Simulation summary

Task: estimate the SevenNet-l3i5+D3(BJ) (machine-learned potential) result for ordered Sn0.5Ge0.25Si0.25O2 [Imm2, no. 44] ((001) biaxial strain, ε = -2.4%).
Answer: energy relative to the unstrained cell 11.74 meV/atom and mean in-plane stress, positive in tension -7.615 GPa

Q: What does MACE-MPA-0 (machine-learned potential) give for Fe5Co2 [Fmmm, no. 69] ((001) biaxial strain, ε = +2.4%)?
A: The energy relative to the unstrained cell is 15.62 meV/atom and the mean in-plane stress, positive in tension is 8.451 GPa.

Q: What does PBE+D3(BJ) give for ordered In0.25Ga0.75Te [P3m1, no. 156] ((0001) biaxial strain, ε = +1%)?
A: The energy relative to the unstrained cell is 1.411 meV/atom and the mean in-plane stress, positive in tension is 0.757 GPa.

Q: What does PET-OMat-S+D3(BJ) (machine-learned potential) give for ordered BaZr0.5Ti0.5O3 [P4/mmm, no. 123] ((100) biaxial strain, ε = -1%)?
A: The energy relative to the unstrained cell is 2.888 meV/atom and the mean in-plane stress, positive in tension is -3.403 GPa.

Task: estimate the bond-order (force field) result for ordered Cd0.2Zn0.8Te [I-4m2, no. 119] (+1% strain along the [001] axis, no transverse cell relaxation).
Answer: energy relative to the unstrained cell 0.635 meV/atom and uniaxial stress, positive in tension 0.705 GPa

Task: estimate the DFT (r2SCAN) result for KMgScN2 [P-4m2] (+2.4% uniaxial strain along [001]).
Answer: energy relative to the unstrained cell 2.034 meV/atom and uniaxial stress, positive in tension 1.575 GPa

Q: What does PBE+D3(BJ) give for ordered Sb2Se0.5Te2.5 [P1, no. 1] ((100)-plane biaxial strain: +3%, cell clamped out of plane) (remark: doubtful: it relaxed to a cell whose proportions differ from the given one's by over 8%)?
A: The energy relative to the unstrained cell is 13.40 meV/atom and the mean in-plane stress, positive in tension is 2.095 GPa.

Task: estimate the GFN1-xTB (tight binding) result for ordered Ga0.75Al0.25P [P3m1, no. 156] (uniaxial strain ε = -1% along [0001]).
Answer: energy relative to the unstrained cell 0.938 meV/atom and uniaxial stress, positive in tension -1.352 GPa